rev-vdW-DF2 predicts that the band of the rock of CH3 bonded to N (mixed with the rock of CH3 bonded to C; twist of CH2 bonded to C and N; the highest in wavenumber of 3 such; one mode per cell) at the reacting site after the step Hf(NEtMe)4 → Hf(NEtMe)3* + NEtMe* on clean (0001) surface of the β polymorph of Si3N4 (lateral cell size 1.5 nm²) (remark: such values missed their lab check in r2SCAN+rVV10; the product may have lower forms) has a vibrational frequency in the harmonic approximation of 1206 1/cm. r2SCAN+rVV10 predicts that a gain peak (mostly the O-H stretch of hydrogen-bonded OH bonded to two Al) in the infrared difference spectrum (after less before, reacting groups only, field normal to the surface, 20 cm-1 line width) of the step O-H* + SiMe3(NMe2) → O-SiMe3* + HNMe2 on (0001)-oriented α-Al2O3 with a hydroxylated surface (15.3 bridging OH sites/nm²) (lateral cell size 1.4 nm²) (remark: such values missed their lab check in r2SCAN+rVV10; the product may have lower forms) has a vibrational frequency in the harmonic approximation of 3778 1/cm. HSE06 at r2SCAN's lattice predicts that the Pt_Si–O_i complex in Si-I (charge +1, Cs symmetry, local vibrational mode: the 2nd highest of 2, mostly of atoms other than the defect's O) has a harmonic mode frequency ω (64-site supercell, Brillouin zone sampled at one point) of 613 1/cm. DFT-PBEsol gives the band of the bend of CH bonded to two C and Hf (mixed with the Si-O stretch of OH bonded to Si; the 5th highest in wavenumber of 6 such; 2 modes per cell) at the reacting site after the step O-H* + HfCp(NMe2)3 → O-Hf(C5H5)(NMe2)2* + HNMe2 on α-cristobalite SiO2(101) with 4.9 single silanols per nm² (1.6 nm² cell) (remark: such values missed their lab check in r2SCAN+rVV10; the product may have lower forms) an intensity-weighted band centre (harmonic) of 882 1/cm. ωB97X-D3(BJ) predicts that gaseous SnF2Cl (name: chlorodifluorotin) has an ω_1 (harmonic, 6 modes in ascending order) of 120 1/cm, an ω_2 (harmonic, 6 modes in ascending order) of 149 1/cm, an ω_3 (harmonic, 6 modes in ascending order) of 176 1/cm, an ω_4 (harmonic, 6 modes in ascending order) of 382 1/cm, an ω_5 (harmonic, 6 modes in ascending order) of 624 1/cm and an ω_6 (harmonic, 6 modes in ascending order) of 627 1/cm. ωB97X-D3(BJ) predicts that gaseous OsH3 (name: osmium trihydride) has an ω_1 (harmonic, 6 modes in ascending order) of 692 1/cm, an ω_2 (harmonic, 6 modes in ascending order) of 711 1/cm, an ω_3 (harmonic, 6 modes in ascending order) of 712 1/cm, an ω_4 (harmonic, 6 modes in ascending order) of 2268 1/cm, an ω_5 (harmonic, 6 modes in ascending order) of 2268 1/cm and an ω_6 (harmonic, 6 modes in ascending order) of 2313 1/cm. r2SCAN+rVV10 predicts that the band of the antisymmetric N-H stretch of weakly hydrogen-bonded NH2 bonded to Ga (the higher in wavenumber of 2 such; 3 modes per cell) on NH2/NH3-terminated GaN(0001) (3:1 ratio, all surface Ga atoms capped) (lateral cell size 1.0 nm²) (remark: the slab has an unscreened polarization field) has an intensity-weighted band centre (harmonic) of 3552 1/cm and a harmonic frequency with H replaced by D of 2616 1/cm. r2SCAN+rVV10 predicts that a gain peak (mostly the bend of NH bonded to Al and N) in the infrared difference spectrum (after less before, reacting groups only, field normal to the surface, 20 cm-1 line width) of the step N2H4(g) → N2H3* + H* (at two bonded surface atoms (bare Al and bare N)) on clean AlN(10-10) (lateral cell size 1.2 nm²) (remark: the product may have lower forms) has a vibrational frequency in the harmonic approximation of 1428 1/cm. DFT (r2SCAN) predicts that the V_Zn–H_i complex in wurtzite ZnO (charge -1, Cs symmetry, local vibrational mode: the 5th highest of 5 found about its light atoms, mostly of atoms other than the defect's H, in a phonon gap) (remark: its lab check passed, but had no case like this; further local modes may be missing) has a vibrational frequency in the harmonic approximation of 340 1/cm, a wavenumber ν̃ in the harmonic approximation for ²H on the defect's H site of 334 1/cm and a harmonic wavenumber after ¹⁶O → ¹⁸O isotopic substitution of one oxygen atom 0.98 Å from the defect's hydrogen of 329 1/cm. PBEsol at r2SCAN's lattice gives the Al_Zn–O_i complex in InGaZnO4 (P2/m) (Ga and Zn ordered in rows, charge +1, C1 symmetry, local vibrational mode: the 3rd highest of 4) (remark: its lab check passed, but had no case like this; may lie within the host's longitudinal optical band) a vibrational frequency in the harmonic approximation of 694 1/cm. rev-vdW-DF2 predicts that the band of the Ru-O stretch of O bonded to Mo and Ru (one mode per cell) at the reacting site after the step MoO2Cl2 → MoOCl2* + O* on clean Ru(0001) (lateral cell size 1.0 nm²) (remark: such values missed their lab check in r2SCAN+rVV10; the product may have lower forms) has a vibrational frequency in the harmonic approximation of 358 1/cm. PBEsol at r2SCAN's lattice gives the H_i–H_i complex in β-Ga2O3 (charge 0, Cs symmetry, local vibrational mode: the 3rd highest of 4, mainly a rattling of the whole H2 molecule) (remark: the structure may be metastable in r2SCAN) a vibrational frequency in the harmonic approximation of 922 1/cm. r2SCAN+rVV10 gives the band of the skeletal bend at N bonded to two C and Hf (mixed with the skeletal bend at Hf bonded to Ge and three N; torsion of CH3 bonded to N; one mode per cell) at the reacting site after the step Ge-H* + Hf(NMe2)4 → Ge-Hf(NMe2)3* + HNMe2 on H–Ge(100)(2×1) with one Ge–H bond per dimer atom (lateral cell size 1.3 nm²) (remark: the product may have lower forms) a vibrational frequency in the harmonic approximation of 300 1/cm. ωB97X-D3(BJ) gives gaseous IrBr2 (name: iridium dibromide) an ω_1 (harmonic, 4 modes in ascending order) of 48 1/cm, an ω_2 (harmonic, 4 modes in ascending order) of 48 1/cm, an ω_3 (harmonic, 4 modes in ascending order) of 256 1/cm and an ω_4 (harmonic, 4 modes in ascending order) of 313 1/cm. DFT-PBEsol predicts that the band of the bend of OH bonded to two Hf (the highest in wavenumber of 3 such; one mode per cell) at the reacting site before the step O-HfCl3* + H2O → O-HfCl2(OH)* + HCl (earlier: HfCl4 binds at O-H and loses Cl as HCl) on hydroxylated monoclinic HfO2(-111) slab carrying 2.3 bridging and 2.3 terminal OH groups per square nanometer (lateral cell size 1.3 nm²) (remark: such values missed their lab check in r2SCAN+rVV10) has a vibrational frequency in the harmonic approximation of 733 1/cm. RPBE at r2SCAN's lattice gives B on Mg's site next to a vacancy of O in MgO (Fm-3m) (charge +3, Cs symmetry, local vibrational mode: the 2nd highest of 4) (remark: its lab check passed, but had no case like this) a vibrational frequency in the harmonic approximation of 1121 1/cm. PBEsol at r2SCAN's lattice predicts that interstitial H in bixbyite In2O3 (Ia-3) (charge +1, C1 symmetry, local vibrational mode: the 2nd highest of 4, a bend or wag of H across its bond to O) has a vibrational frequency in the harmonic approximation of 1021 1/cm.